Computed values

Compound & Method & Remark & Result & measured \\
\hline
niobium phosphide (001)/lithium zinc nitride (110) & r²SCAN+rVV10 & this method failed a lab check: work of separation & ideal work of separation (W_sep) 1.90 J/m² & - \\
P-4m2 InGaAs2(001) [zincblende (100)] on I-42d MgGeP2(001) & r²SCAN+rVV10 & - & ideal work of adhesion 2.08 J/m² & - \\
tantalum phosphide (001)/germanium(111) & r²SCAN+rVV10 & this method failed a lab check: work of separation & ideal work of separation (W_sep) 1.55 J/m² & - \\
Au(001) on TiO2(100) (rutile structure) & r²SCAN+rVV10 & this method failed a lab check: a work of adhesion's change between two substrates & separation work 0.48 J/m²; work of adhesion (capped at twice the metal surface energy) 0.48 J/m²; contact angle θ 131 deg & Au on TiO2: work of adhesion 0.71 J/m² ((110) face, solid metal particles, ultrahigh vacuum, HRSEM particle shape) \\
Pd3S(001)/Ca2Ga2O5(010) & r²SCAN+rVV10 & this method failed a lab check: work of separation & ideal work of separation (W_sep) 1.19 J/m² & - \\
TaIr3(100)/copper tantalum sulfide (100) & r²SCAN+rVV10 & this method failed a lab check: work of separation & ideal work of separation (W_sep) 1.52 J/m² & - \\
trigonal germanium dioxide (10-11)/Bi12GeO20(100) & r²SCAN+rVV10 & - & ideal work of separation (W_sep) 1.11 J/m²; interface dipole Δ 1.03 eV & - \\
rhenium(0001)/lithium aluminate (100) interface & r²SCAN+rVV10 & this method failed a lab check: a work of adhesion's change between two substrates & separation work 1.02 J/m²; work of adhesion (capped at twice the metal surface energy) 1.02 J/m²; contact angle θ 133 deg & - \\
I41md NbP(001) on I4/mmm K2HgO2(001) & r²SCAN+rVV10 & this method failed a lab check: work of separation & ideal work of separation (W_sep) 1.35 J/m² & - \\
niobium arsenide (001)/diyttrium carbide (10-14) & r²SCAN+rVV10 & the work of separation and contact potential missed their lab checks & ideal work of separation (W_sep) 1.61 J/m²; ΔΦ (NbAs relative to Y2C) 1.59 eV & - \\
tantalum phosphide (001)/ScAlN2(010) [wurtzite (10-10)] & r²SCAN+rVV10 & this method failed a lab check: work of separation & ideal work of separation (W_sep) 1.51 J/m² & - \\
P-62m TaN(10-10) on R-3m TlBiS2(01-12) & r²SCAN+rVV10 & this method failed a lab check: work of separation & ideal work of separation (W_sep) 2.03 J/m² & - \\